First-principles data

r2SCAN+rVV10 run on In0.41Ga0.32Zn0.27O1.365 glass (remark: a learned potential made the glass) finished: density = 6.033 g/cm³, Young's modulus = 102 GPa, mean coordination of the cations = 4.91, mean bond length = 2.039 Å, formation energy = -1.80 eV/atom
r2SCAN run on Ge43S17Se40 glass (remark: a learned potential made the glass) finished: static dielectric constant = 13.8
r2SCAN with HSE06's shift run on In0.47Zn0.31Sn0.22O1.455 glass (remark: a learned potential made the glass) finished: refractive index at 633 nm = 2.126
r2SCAN with HSE06's shift run on Hf0.5Y0.26Si0.24O1.87 glass (remark: a learned potential made the glass) finished: calculated Tauc gap = 5.73 eV, refractive index at 633 nm = 1.933
r2SCAN run on amorphous Hf91Ta9 oxide (remark: a learned potential made the glass) finished: static dielectric constant = 19.7
r2SCAN run on Si0.7Al0.3OxNy glass (N/(N+O) = 0.3) (remark: a learned potential made the glass) finished: static dielectric constant = 6.36
r2SCAN with HSE06's shift run on As11Sb32Te57 glass (remark: a learned potential made the glass; this method failed a lab check: Tauc gap, between like materials) finished: calculated Tauc gap = 0.627 eV
r2SCAN+rVV10 run on Ga26Se74 glass (remark: a learned potential made the glass) finished: density = 4.555 g/cm³, Young's modulus = 22.0 GPa, mean coordination = 2.74, mean bond length = 2.411 Å, formation energy = -0.339 eV/atom
r2SCAN with HSE06's shift run on amorphous Ta50Zr33Hf17 oxide (remark: a learned potential made the glass) finished: calculated Tauc gap = 4.78 eV, refractive index at 633 nm = 2.141
r2SCAN run on Si0.61Ca0.15Mg0.13B0.11OxNy glass (N/(N+O) = 0.45) (remark: a learned potential made the glass) finished: static dielectric constant = 8.11
r2SCAN with HSE06's shift run on Hf0.58Y0.33Si0.09OxNy glass (N/(N+O) = 0.22) (remark: a learned potential made the glass) finished: calculated Tauc gap = 4.05 eV, refractive index at 633 nm = 2.157
r2SCAN run on amorphous Al56B37Si7 oxynitride with 48% N (remark: a learned potential made the glass) finished: static dielectric constant = 8.06
r2SCAN with HSE06's shift run on amorphous Si33La28Al22Sr17 oxide (remark: a learned potential made the glass) finished: refractive index at 633 nm = 1.731
r2SCAN+rVV10 run on In0.52Al0.24Sn0.24O1.62 glass (remark: a learned potential made the glass) finished: density = 6.086 g/cm³, Young's modulus = 118 GPa, mean coordination of the cations = 5.40, mean bond length = 2.062 Å, formation energy = -2.10 eV/atom
r2SCAN with HSE06's shift run on Hf0.69Sr0.16Si0.15O1.84 glass (remark: a learned potential made the glass) finished: calculated Tauc gap = 5.62 eV, refractive index at 633 nm = 1.928
r2SCAN with HSE06's shift run on amorphous Si51Y19Mg18Ba12 oxynitride with 18% N (remark: a learned potential made the glass) finished: calculated Tauc gap = 5.00 eV, refractive index at 633 nm = 1.780
r2SCAN with HSE06's shift run on amorphous Si19As15Sb12S54 (remark: a learned potential made the glass; this method failed a lab check: Tauc gap, between like materials) finished: calculated Tauc gap = 1.93 eV
r2SCAN+rVV10 run on amorphous Zr92Hf8 oxynitride with 8% N (remark: a learned potential made the glass) finished: density = 5.936 g/cm³, Young's modulus = 144 GPa, mean coordination of the cations = 6.50, mean bond length = 2.143 Å, formation energy = -3.49 eV/atom
r2SCAN run on Si0.57Ta0.43OxNy glass (N/(N+O) = 0.12) (remark: a learned potential made the glass) finished: formation energy = -2.642 eV/atom
r2SCAN run on non-crystalline B13Fe67Nb20 (remark: a learned potential made the glass) finished: density = 7.790 g/cm³, mean coordination = 12.3, mean bond length = 2.596 Å, formation energy = 0.0657 eV/atom
r2SCAN+rVV10 run on Si0.58Al0.37B0.05O1.79 glass (remark: a learned potential made the glass) finished: density = 2.381 g/cm³, Young's modulus = 73.4 GPa, mean coordination of the cations = 4.00, mean bond length = 1.671 Å, formation energy = -3.00 eV/atom
r2SCAN with HSE06's shift run on La0.5Nb0.24Zr0.21Hf0.05O1.87 glass (remark: a learned potential made the glass) finished: calculated Tauc gap = 4.60 eV, refractive index at 633 nm = 2.125
r2SCAN run on amorphous Al70Y23Sc7 oxynitride with 45% N (remark: a learned potential made the glass) finished: static dielectric constant = 12.6
HSE06 run on Al0.5La0.45Si0.05O1.525 glass (remark: a learned potential made the glass) finished: calculated gap with tail states = 5.21 eV
r2SCAN+rVV10 run on In0.44Zn0.34Sn0.22O1.44 glass (remark: a learned potential made the glass) finished: density = 6.514 g/cm³, Young's modulus = 105 GPa, mean coordination of the cations = 5.24, mean bond length = 2.091 Å, formation energy = -1.72 eV/atom
r2SCAN run on non-crystalline Mo50Nb32Ni18 (remark: a learned potential made the glass) finished: density = 9.280 g/cm³, mean coordination = 12.7, mean bond length = 2.857 Å, formation energy = 0.161 eV/atom
r2SCAN+rVV10 run on amorphous Si25Ga12Te42Se21 (remark: a learned potential made the glass) finished: density = 4.314 g/cm³, Young's modulus = 20.2 GPa, mean coordination = 2.85, mean bond length = 2.491 Å, formation energy = -0.185 eV/atom
r2SCAN with HSE06's shift run on Zr0.49Nb0.37Ti0.14O2.185 glass (remark: a learned potential made the glass) finished: calculated Tauc gap = 4.22 eV, refractive index at 633 nm = 2.235
r2SCAN+rVV10 run on amorphous Al70Si30 oxynitride with 32% N (remark: a learned potential made the glass) finished: density = 3.077 g/cm³, Young's modulus = 175 GPa, mean coordination of the cations = 4.27, mean bond length = 1.795 Å, formation energy = -2.47 eV/atom
r2SCAN with HSE06's shift run on amorphous Si56B44 oxynitride with 39% N (remark: a learned potential made the glass) finished: calculated Tauc gap = 5.37 eV, refractive index at 633 nm = 1.632
r2SCAN+rVV10 run on Ge0.85Si0.1La0.05O1.975 glass (remark: a learned potential made the glass) finished: density = 3.843 g/cm³, Young's modulus = 56.0 GPa, mean coordination of the cations = 4.26, mean bond length = 1.808 Å, formation energy = -1.93 eV/atom
r2SCAN with HSE06's shift run on As7Ge23S31Se39 glass (remark: a learned potential made the glass) finished: refractive index at 1550 nm = 2.317